Simulation summary

Hf(HCl)(NH₂)Cl₂ on Hf/N-terminated HfN(100) / rev-vdW-DF2 (remark: the program warned about an electronic state) / Hf-N bond length within the adsorbate: 2.19 Å / N-H bond length within the adsorbate: 1.03 Å